Computed values

AgCuN2 [C2/m] by r2SCAN -> formation energy from the elements 1.2 eV atom⁻¹
NbSiC$_{2}$ [R3m] by r2SCAN-L (remark: doubtful: it includes the strain energy of another functional's geometry) -> formation energy from the elements 0.0 eV atom⁻¹
PbCdSeTe [R3m] by PBEsol -> a-axis lattice constant 4.283 Å, lattice constant c 20.86 Å, ρ 7.910 g/cm³, mean nearest-neighbor separation 2.947 Å
Pd$_{2}$Te$_{2}$IBr$_{3}$ [Pm] by HISS+SOC -> theoretical bandgap energy 0.4 eV
BeH2 [I-42d], -3.6% uniaxial strain along [100] by G0W0+BSE -> E$_{b}$ (lowest direct exciton) 0.845 eV, lowest optically allowed excitonic transition energy 7.976 eV, refractive index at 589 nm including excitonic effects 1.811; vs experimental value: unstrained BeH2 (phase not stated): refractive index 1.648 (at 589 nm)
CsVS$_{2}$ [C2/c], -3% strain applied along the [010] axis by MS-PBEl -> theoretical E$_{g}$^dir 0.757 eV
Ga$_{2}$AlIn$_{2}$Sb$_{5}$ [R3m] by r2SCAN -> formation energy from the elements -0.2 eV atom⁻¹
Ba$_{3}$GeSe$_{5}$ [I4/mcm] by r2SCAN (remark: without LO-TO splitting) -> top zone-centre optical mode 299 cm⁻¹
CsNbCl$_{6}$ [R$\bar{3}$], under 4 GPa by PBEsol -> average volume per atom 24 Å³ per atom
ScCu$_{2}$Ga [P4/mmm] by HSE12 -> lowest zone-centre optic mode frequency (negative when imaginary) 108.9 cm⁻¹
ZrRuNiZn [F-43m] by BEEF-vdW -> density of states N(E) averaged over approximately E$_{F}$ ± 0.2 eV 0.347 states/eV per atom, avg. Fermi velocity v$_{F}$ 3.474 10⁵ m/s
Ag$_{3}$PO$_{4}$ [P$\bar{3}$m1] by HSE06 (remark: without LO-TO splitting) -> top zone-centre optical mode 1028 cm⁻¹
MgZr$_{2}$Al [P4/mmm] by r2SCAN -> C$_{13}$ 48.28 GPa, C$_{33}$ 137.2 GPa, C$_{44}$ 66.23 GPa, polycrystalline Poisson's ratio ν (Hill average) 0.280, v$_{L}$ (polycrystal) 5.417 km/s, transverse wave speed c$_{T}$ in a polycrystalline solid 2.994 km/s
LiNbO3-type MgTiO$_{3}$ [R3c] by PBEsol -> ε(0) 23; vs experimental value: MgTiO3 (R-3): static permittivity 17.3 (ceramic, microwave, near 10 GHz; sintered at 1350 C from mechanically activated powder)
rock-salt ZnSe by TPSS -> density of states N(E) averaged over approximately E$_{F}$ ± 0.2 eV 0.315 states/eV per atom, avg. Fermi velocity v$_{F}$ 4.473 10⁵ m/s
TiTa2SiC4 [P3m1] by SevenNet-0 (machine-learned potential) -> Voigt–Reuss–Hill shear modulus 49.93 GPa, Young's modulus (Voigt–Reuss–Hill average) 138.6 GPa, C$_{11}$ 289.3 GPa, C$_{12}$ 167.1 GPa, C$_{13}$ 159.3 GPa, C$_{33}$ 302.6 GPa